orthorhombic Lu2O2(CO3) [No. 42] / r²SCAN / density of states effective mass for electrons 1.9 m_0 / conduction-band effective DOS at 300 K 6.3e+19 cm^-3 / splitting between the lowest and second-lowest conduction bands 0.79 eV / effective hole mass 1.7 m_0 / m_dh* 7.2 m_0 / effective DOS N_v (T = 300 K) 4.9e+20 cm^-3
tetragonal Na2Ca2F7 [No. 115] / r²SCAN / density of states effective mass for electrons 3.3 m_0 / conduction-band effective DOS at 300 K 1.5e+20 cm^-3 / effective hole mass 15 m_0 / m_dh* 13 m_0 / effective DOS N_v (T = 300 K) 1.2e+21 cm^-3 / ΔE to next VB (same spin) 0.00 eV
YFeF6 [R-3] / r2SCAN+U / density of states effective mass for electrons 49 m_0 / conduction-band effective DOS at 300 K 8.6e+21 cm^-3 / ΔE to next CB (same spin) 0.00 eV / effective hole mass 24 m_0 / m_dh* 21 m_0 / effective DOS N_v (T = 300 K) 2.3e+21 cm^-3
monoclinic Na3PuSb2Te6 [No. 12] / r2SCAN+rVV10 / density of states effective mass for electrons 8.4 m_0 / conduction-band effective DOS at 300 K 6.1e+20 cm^-3 / ΔE to next CB (same spin) 0.00 eV / opposite-spin CB edge relative to the overall CB minimum 0.70 eV / effective hole mass 0.58 m_0 / m_dh* 1.3 m_0
Ag3SeF [P21/c] / r²SCAN / density of states effective mass for electrons 0.50 m_0 / conduction-band effective DOS at 300 K 8.8e+18 cm^-3 / splitting between the lowest and second-lowest conduction bands 0.15 eV / effective hole mass 0.70 m_0 / m_dh* 0.98 m_0 / effective DOS N_v (T = 300 K) 2.4e+19 cm^-3
K3Cr(CO3)(PO4) [P21/m] / r2SCAN+U / density of states effective mass for electrons 3.6 m_0 / conduction-band effective DOS at 300 K 1.7e+20 cm^-3 / ΔE to next CB (same spin) 0.21 eV / opposite-spin CB edge relative to the overall CB minimum 0.71 eV / effective hole mass 11 m_0 / m_dh* 8.8 m_0
orthorhombic Cs2Co2PtSe4 [No. 69] / r2SCAN+rVV10 / density of states effective mass for electrons 2.6 m_0 / conduction-band effective DOS at 300 K 1.1e+20 cm^-3 / ΔE to next CB (same spin) 0.56 eV / effective hole mass 5.1 m_0 / m_dh* 7.6 m_0 / effective DOS N_v (T = 300 K) 5.3e+20 cm^-3
monoclinic AgInO(SO4) [No. 15] / r²SCAN / density of states effective mass for electrons 0.42 m_0 / conduction-band effective DOS at 300 K 6.8e+18 cm^-3 / splitting between the lowest and second-lowest conduction bands 2.92 eV / effective hole mass 6.2 m_0 / m_dh* 6.2 m_0 / effective DOS N_v (T = 300 K) 3.9e+20 cm^-3
La4Si2O7Se3 [I41/amd] / r²SCAN / density of states effective mass for electrons 6.6 m_0 / conduction-band effective DOS at 300 K 4.3e+20 cm^-3 / splitting between the lowest and second-lowest conduction bands 0.00 eV / effective hole mass 1.5 m_0 / m_dh* 1.3 m_0 / effective DOS N_v (T = 300 K) 3.8e+19 cm^-3
triclinic C9H6Cl4N4O2 [No. 2] / r2SCAN+rVV10 / density of states effective mass for electrons 4.8 m_0 / conduction-band effective DOS at 300 K 2.7e+20 cm^-3 / splitting between the lowest and second-lowest conduction bands 0.02 eV / effective hole mass 5.8 m_0 / m_dh* 5.7 m_0 / effective DOS N_v (T = 300 K) 3.5e+20 cm^-3
Cd3O2 [Cc] / r²SCAN / density of states effective mass for electrons 1.3 m_0 / conduction-band effective DOS at 300 K 3.7e+19 cm^-3 / splitting between the lowest and second-lowest conduction bands 0.84 eV / effective hole mass 0.55 m_0 / m_dh* 1.2 m_0 / effective DOS N_v (T = 300 K) 3.4e+19 cm^-3
tetragonal ZnIrNbO6 [No. 102] / r²SCAN / density of states effective mass for electrons 8.1 m_0 / conduction-band effective DOS at 300 K 5.8e+20 cm^-3 / ΔE to next CB (same spin) 0.00 eV / effective hole mass 2.9 m_0 / m_dh* 4.1 m_0 / effective DOS N_v (T = 300 K) 2.1e+20 cm^-3
orthorhombic SrTiO3 [No. 74] / r²SCAN / density of states effective mass for electrons 2.3 m_0 / conduction-band effective DOS at 300 K 8.6e+19 cm^-3 / splitting between the lowest and second-lowest conduction bands 0.00 eV / effective hole mass 1.9 m_0 / m_dh* 4.8 m_0 / effective DOS N_v (T = 300 K) 2.6e+20 cm^-3
NdSm3S6 [P21/m] / r2SCAN+rVV10 / density of states effective mass for electrons 0.91 m_0 / conduction-band effective DOS at 300 K 2.2e+19 cm^-3 / splitting between the lowest and second-lowest conduction bands 0.53 eV / effective hole mass 0.76 m_0 / m_dh* 1.0 m_0 / effective DOS N_v (T = 300 K) 2.5e+19 cm^-3
trigonal ordered Mg0.5Cd0.5S [No. 156] / r²SCAN / density of states effective mass for electrons 0.23 m_0 / conduction-band effective DOS at 300 K 2.7e+18 cm^-3 / splitting between the lowest and second-lowest conduction bands 1.79 eV / effective hole mass 1.3 m_0 / m_dh* 2.4 m_0 / effective DOS N_v (T = 300 K) 9.1e+19 cm^-3
monoclinic C6H9ClN2O6S [No. 4] / r2SCAN+rVV10 / density of states effective mass for electrons 2.9 m_0 / conduction-band effective DOS at 300 K 1.2e+20 cm^-3 / splitting between the lowest and second-lowest conduction bands 0.00 eV / effective hole mass 2.9 m_0 / m_dh* 3.9 m_0 / effective DOS N_v (T = 300 K) 1.9e+20 cm^-3
orthorhombic Sr2YBiCu2O7 [No. 46] / r²SCAN / density of states effective mass for electrons 1.6 m_0 / conduction-band effective DOS at 300 K 5.1e+19 cm^-3 / ΔE to next CB (same spin) 0.02 eV / effective hole mass 0.71 m_0 / m_dh* 3.0 m_0 / effective DOS N_v (T = 300 K) 1.3e+20 cm^-3
tetragonal YAgHg2F8 [No. 97] / r²SCAN / density of states effective mass for electrons 0.52 m_0 / conduction-band effective DOS at 300 K 9.3e+18 cm^-3 / splitting between the lowest and second-lowest conduction bands 2.68 eV / effective hole mass 14 m_0 / m_dh* 14 m_0 / effective DOS N_v (T = 300 K) 1.3e+21 cm^-3
orthorhombic Sr2BeO3 [No. 64] / r²SCAN / density of states effective mass for electrons 0.72 m_0 / conduction-band effective DOS at 300 K 1.5e+19 cm^-3 / splitting between the lowest and second-lowest conduction bands 0.19 eV / effective hole mass 2.2 m_0 / m_dh* 2.7 m_0 / effective DOS N_v (T = 300 K) 1.1e+20 cm^-3
triclinic TlSn2VBr8 [No. 2] / r2SCAN+U+rVV10 / density of states effective mass for electrons 3.9 m_0 / conduction-band effective DOS at 300 K 1.9e+20 cm^-3 / ΔE to next CB (same spin) 1.06 eV / opposite-spin CB edge relative to the overall CB minimum 1.29 eV / effective hole mass 2.3 m_0 / m_dh* 3.3 m_0
orthorhombic NaNd4N2I7 [No. 33] / r2SCAN+rVV10 / density of states effective mass for electrons 8.6 m_0 / conduction-band effective DOS at 300 K 6.3e+20 cm^-3 / splitting between the lowest and second-lowest conduction bands 0.00 eV / effective hole mass 0.91 m_0 / m_dh* 1.2 m_0 / effective DOS N_v (T = 300 K) 3.2e+19 cm^-3
Rb2CoCl4 [Pnma] / r2SCAN+U+rVV10 / density of states effective mass for electrons 5.1 m_0 / conduction-band effective DOS at 300 K 2.9e+20 cm^-3 / ΔE to next CB (same spin) 0.00 eV / opposite-spin CB edge relative to the overall CB minimum 0.07 eV / effective hole mass 9.5 m_0 / m_dh* 4.4 m_0
Cs3RbTe2O8 [P-3m1] / r²SCAN / density of states effective mass for electrons 0.60 m_0 / conduction-band effective DOS at 300 K 1.2e+19 cm^-3 / splitting between the lowest and second-lowest conduction bands 0.83 eV / effective hole mass 17 m_0 / m_dh* 21 m_0 / effective DOS N_v (T = 300 K) 2.5e+21 cm^-3
MnAuPaO6 [P42nm] / r2SCAN+U / density of states effective mass for electrons 3.8 m_0 / conduction-band effective DOS at 300 K 1.9e+20 cm^-3 / ΔE to next CB (same spin) 0.00 eV / effective hole mass 1.4 m_0 / m_dh* 4.0 m_0 / effective DOS N_v (T = 300 K) 2e+20 cm^-3
rhombohedral Mg2TiSnO6 [No. 146] / r²SCAN / density of states effective mass for electrons 3.9 m_0 / conduction-band effective DOS at 300 K 1.9e+20 cm^-3 / splitting between the lowest and second-lowest conduction bands 0.43 eV / effective hole mass 4.4 m_0 / m_dh* 13 m_0 / effective DOS N_v (T = 300 K) 1.1e+21 cm^-3
cubic Ag3InZrTe4 [No. 215] / r2SCAN+rVV10 / density of states effective mass for electrons 1.7 m_0 / conduction-band effective DOS at 300 K 5.5e+19 cm^-3 / splitting between the lowest and second-lowest conduction bands 0.40 eV / effective hole mass 4.0 m_0 / m_dh* 12 m_0 / effective DOS N_v (T = 300 K) 1e+21 cm^-3
orthorhombic KTl2I3 [No. 71] / r2SCAN+rVV10 / density of states effective mass for electrons 1.2 m_0 / conduction-band effective DOS at 300 K 3.2e+19 cm^-3 / splitting between the lowest and second-lowest conduction bands 0.20 eV / effective hole mass 0.68 m_0 / m_dh* 1.1 m_0 / effective DOS N_v (T = 300 K) 3.1e+19 cm^-3
MgGe2O5 [P-1] / r²SCAN / density of states effective mass for electrons 0.34 m_0 / conduction-band effective DOS at 300 K 5e+18 cm^-3 / splitting between the lowest and second-lowest conduction bands 2.51 eV / effective hole mass 4.2 m_0 / m_dh* 6.1 m_0 / effective DOS N_v (T = 300 K) 3.7e+20 cm^-3
monoclinic ZrGe2O6 [No. 15] / r²SCAN / density of states effective mass for electrons 1.0 m_0 / conduction-band effective DOS at 300 K 2.6e+19 cm^-3 / splitting between the lowest and second-lowest conduction bands 0.91 eV / effective hole mass 3.8 m_0 / m_dh* 5.8 m_0 / effective DOS N_v (T = 300 K) 3.5e+20 cm^-3
orthorhombic Ba2YCr3O7 [No. 47] / r2SCAN+U / density of states effective mass for electrons 3.9 m_0 / conduction-band effective DOS at 300 K 1.9e+20 cm^-3 / ΔE to next CB (same spin) 0.23 eV / effective hole mass 1.1 m_0 / m_dh* 1.4 m_0 / effective DOS N_v (T = 300 K) 4.3e+19 cm^-3
triclinic Li3Mn2(HP2O7)(P2O7) [No. 1] / r2SCAN+U / density of states effective mass for electrons 0.64 m_0 / conduction-band effective DOS at 300 K 1.3e+19 cm^-3 / ΔE to next CB (same spin) 0.45 eV / m_dh* 15 m_0 / effective DOS N_v (T = 300 K) 1.4e+21 cm^-3 / ΔE to next VB (same spin) 0.17 eV
triclinic C3H11NO7P2Zn [No. 2] / r2SCAN+rVV10 / density of states effective mass for electrons 0.69 m_0 / conduction-band effective DOS at 300 K 1.4e+19 cm^-3 / splitting between the lowest and second-lowest conduction bands 1.09 eV / effective hole mass 10 m_0 / m_dh* 9.4 m_0 / effective DOS N_v (T = 300 K) 7.2e+20 cm^-3